DFT results

At the DFT (PBE) level, neutral carbon on the silicon site (site 1 of 3) in trigonal C₄Si₃Ta [P3m1] (32-atom cell) shows an average outward displacement of the defect's nearest neighbors of -0.222 angstrom and a maximum displacement of a host atom from its unrelaxed position of 0.233 angstrom.